Computed values

amorphous SiO2 with 4.1×10¹⁴ OH/cm², reaction O-H* + MoO2Cl2 → O-MoO2Cl* + HCl at a full inhibitor layer of CF3COOH (bound by CF3COOH + OH* → C2O2F3* + H2O; 3.4 per nm²), less one molecule per cell,, supercell area of 1.45 nm² by r2SCAN+rVV10 (remark: one patch of a glass that a learned potential made; the slab has a lower form) -> Bader charge of the reacting O atom at the transition state -1.43 e, Bader charge of the reacting H atom at the transition state 0.50 e, Bader charge of the reacting Mo atom at the transition state 2.61 e, Bader charge of the reacting Cl atom at the transition state -0.53 e
amorphous InGaZnO4, O atom (of a hydroxyl; neighbours In at 2.14 Å (which has 6 O), Zn at 2.21 Å (6 O); H at 0.981 Å; 0.98 Å from the defect) at interstitial H (charge +1; as a hydroxyl; nearest metals Zn at 2.5 Å, Zn at 2.5 Å, In at 2.6 Å, In at 2.8 Å and In at 3.1 Å) by LAK on r2SCAN geometries (remark: such values missed their lab check; a learned potential made the glass; includes a lasting rearrangement of the glass) -> quadrupole coupling C_Q of ¹⁷O 6.04 MHz, field-gradient asymmetry η 0.86